Calculated properties

Crystal & Case & Theory & Remark & Result \\
\hline
Mo(PhEt)2 adsorbed on Mo(321) precovered with 5.4 CO per nm² & 1.67 nm² cell, PhEt: ethylbenzene & rev-vdW-DF2 & this method missed its lab check on clean surfaces; an adsorbate's ring lies on the surface, and has nearly left its metal & E_ad (negative = bound) -4.19 eV; change in adsorbate binding energy from the clean surface (positive = weakened, negative = strengthened) 1.56 eV \\
Al(N(CH3)2)3 adsorbed on Al/Sc-terminated Al3Sc(111) precovered with 5.4 I per nm² & 2.03 nm² cell & rev-vdW-DF2 & this method missed its lab check on clean surfaces; the surface itself rearranges & E_ad (negative = bound) -0.85 eV \\
Cl* on Si-terminated NiSi2(111) with N(CH3)2* preadsorbed at a coverage of 3.5 nm⁻² & cell cross-section 1.15 nm^2 & RPBE//rev-vdW-DF2 & the same calculation in rev-vdW-DF2 missed its lab check on clean surfaces & E_ad (negative = bound) -2.86 eV; change in adsorbate binding energy from the clean surface (positive = weakened, negative = strengthened) 0.35 eV \\
Ni(tmeda)Cl2 adsorbed on Al/Ni-terminated NiAl(110) precovered with 21.9 Ni per nm² & 1.64 nm² cell, tmeda: tetramethylethylenediamine & RPBE//rev-vdW-DF2 & the same calculation in rev-vdW-DF2 missed its lab check on clean surfaces; may include the slab's own magnetism; the program warned about an electronic state; an adsorbed state may be short-lived; may be bound too weakly, as this method favours another spin & E_ad (negative = bound) -0.80 eV; change in adsorbate binding energy from the clean surface (positive = weakened, negative = strengthened) -0.72 eV \\
aminated m-HfO2(001) (3.8 bridging NH2, 3.8 bridging OH per nm²) with adsorbed Cl2 & molecular adsorbate, areal density 0.95 nm⁻² & ωB97M-V//r2SCAN+rVV10 & not checked against measurements; the surface is metastable, as it has a lower form; at best metastable, as a reacted form is lower in r2SCAN+rVV10; a bond of the surface opens & energy of adsorption, negative when adsorption is favorable -0.09 eV \\
H2 adsorbed on Ir(111) with an Cl precoverage of 7.8 nm⁻² & cell cross-section 1.03 nm^2 & r2SCAN+rVV10//rev-vdW-DF2 & the same calculation in rev-vdW-DF2 missed its lab check on clean surfaces; the search may have missed a lower arrangement of the layer & E_ad (negative = bound) -0.36 eV \\
Cu(hfac)(vtms) adsorbed on Al-terminated θ-CuAl2(001) precovered with 13.7 H per nm² & 1.83 nm² cell, hfac: hexafluoroacetylacetonate, vtms: vinyltrimethylsilane, SiC5H12 & optB88-vdW//rev-vdW-DF2 & the same calculation in rev-vdW-DF2 missed its lab check on clean surfaces; the surface itself rearranges; the layer rearranges into a higher form than its reference, and a lower one may exist; it may split as it lands; may include a further rebuilding of the surface & E_ad (negative = bound) -3.14 eV \\
CoH(PF3)4 adsorbed on Co/Si-terminated CoSi(100) precovered with 6.4 Cl per nm² & 1.56 nm² cell & r2SCAN+rVV10//rev-vdW-DF2 & the same calculation in rev-vdW-DF2 missed its lab check on clean surfaces; the slab's lower magnetic state isn't used & E_ad (negative = bound) -0.60 eV; change in adsorbate binding energy from the clean surface (positive = weakened, negative = strengthened) 0.24 eV \\
pyridine adsorbed on the clean Au(111) surface & molecular adsorbate, areal density 0.86 nm⁻² & rev-vdW-DF2 & the same calculation in r2SCAN+rVV10 missed its lab check; the real surface's reconstruction is left out & energy of adsorption, negative when adsorption is favorable -0.74 eV \\
AlCl3 adsorbed on Al-terminated Al3Ti(110) precovered with 3.6 CH3CH(CH3)O per nm² & 1.4 nm² cell & rev-vdW-DF2 & this method missed its lab check on clean surfaces; the layer rearranges into a higher form than its reference, and a lower one may exist; an adsorbed state may be short-lived & E_ad (negative = bound) -1.93 eV; change in adsorbate binding energy from the clean surface (positive = weakened, negative = strengthened) 0.13 eV \\
O2 adsorbed on a fluorinated MgO(111) surface with 13.1 F per nm² in bridging sites & molecular adsorbate, areal density 1.09 nm⁻² & r2SCAN+rVV10 & not checked against measurements & energy of adsorption, negative when adsorption is favorable -0.11 eV \\
clean GaAs(110) with adsorbed W(CO)6 & molecular adsorbate, areal density 0.74 nm⁻² & HSE06-D3//r2SCAN+rVV10 & the same calculation in r2SCAN+rVV10 missed its lab check & energy of adsorption, negative when adsorption is favorable -0.76 eV \\
Pt(MeCp)Me3 adsorbed on θ-TaN(0001), with a full layer of NH in the places of the next N & molecular adsorbate, areal density 1.12 nm⁻² & r2SCAN+rVV10 & not checked against measurements; an idealized termination & energy of adsorption, negative when adsorption is favorable -0.75 eV \\
CH3OH adsorbed at Ru(10-15) with 2.4 nm⁻² of pre-adsorbed Me-amd & 1.69 nm² cell, Me-amd: N,N'-dimethylacetamidinate & r2SCAN+rVV10//rev-vdW-DF2 & the same calculation in rev-vdW-DF2 missed its lab check on clean surfaces & E_ad (negative = bound) -0.84 eV \\
SiCl3N(CH3)2 on the Si/Ti-terminated (0001) surface of Ti5Si3 & - & RPBE//rev-vdW-DF2 & the same calculation in rev-vdW-DF2 missed its lab check; the program warned about an electronic state; some starts fell apart, so it may be short-lived & E_ad (negative = bound) 0.44 eV; formation energy against CH4(g), NH3(g), SiH4(g), HCl(g) and H2(g) 0.25 eV \\
Rh(Me-amd)(CO)2 adsorbed on Rh(111) precovered with 7.6 CO per nm² & 1.57 nm² cell, Me-amd: N,N'-dimethylacetamidinate & rev-vdW-DF2 & this method missed its lab check on clean surfaces & E_ad (negative = bound) -2.63 eV \\
CHF3 adsorbed on fluorinated rutile SnO2(110), with 4.7 terminal F and 4.7 bridging F per nm² & coverage 0.78 per nm², intact & HSE06-D3//r2SCAN+rVV10 & not checked against measurements; depends on the slab's thickness & energy of adsorption, negative when adsorption is favorable -0.27 eV \\
WO2Cl2 adsorbed on the Cl-precovered (8.0 nm⁻²), Si-terminated (112) surface of tetragonal WSi2 & cell cross-section 1.24 nm^2 & rev-vdW-DF2 & this method missed its lab check on clean surfaces; the surface itself rearranges; the layer rearranges into a higher form than its reference, and a lower one may exist; an adsorbed state may be short-lived; the layer has a lower arrangement that the search missed; may include a further rebuilding of the surface & E_ad (negative = bound) -0.68 eV \\
AsH3 + clean bixbyite In2O3(111) system & molecular adsorbate, areal density 0.56 nm⁻² & HSE06-D3//r2SCAN+rVV10 & not checked against measurements; at best metastable, as a reacted form is lower in r2SCAN+rVV10 & energy of adsorption, negative when adsorption is favorable -0.68 eV \\
GaMe3 adsorbed on GaN(0001), with three Cl for every four top Ga atoms & molecular adsorbate, areal density 0.95 nm⁻² & HSE06-D3//r2SCAN+rVV10 & not checked against measurements; partly dissociated, with a bond stretched by over 18%; the slab has an unscreened polarization field; at best metastable, as a reacted form is lower in r2SCAN+rVV10; a bond of the surface opens & energy of adsorption, negative when adsorption is favorable -0.86 eV \\
N(CH3)2-precovered (3.9 nm⁻²), Si-terminated NbSi2(10-12) with adsorbed Si2H6 & cell cross-section 1.53 nm^2 & RPBE//rev-vdW-DF2 & the same calculation in rev-vdW-DF2 missed its lab check on clean surfaces; the layer rearranges into a higher form than its reference, and a lower one may exist; an adsorbed state may be short-lived & E_ad (negative = bound) 1.01 eV \\
Ti(OiPr)4 adsorbed on chlorinated rutile TiO2(110), with 2.6 terminal Cl and 2.6 bridging Cl per nm² & coverage 0.44 per nm², intact & HSE06-D3//r2SCAN+rVV10 & not checked against measurements; partly dissociated, with a bond stretched by over 18%; depends on the slab's thickness; a bond of the surface opens & energy of adsorption, negative when adsorption is favorable -1.88 eV \\
RuCp2 adsorbed on bare zinc-blende ZnS(110) & molecular adsorbate, areal density 0.82 nm⁻² & r2SCAN+rVV10 & this method missed its lab check & energy of adsorption, negative when adsorption is favorable -0.71 eV \\
Ti(OiPr)4 adsorbed on bare TiN(111), ending in Ti & molecular adsorbate, areal density 0.68 nm⁻² & r2SCAN+rVV10 & this method missed its lab check; may include a change of the slab's magnetic state; the slab's magnetism is unchecked; the slab's magnetism is probably much exaggerated; at best metastable, as a reacted form is lower in r2SCAN+rVV10 & energy of adsorption, negative when adsorption is favorable -4.20 eV \\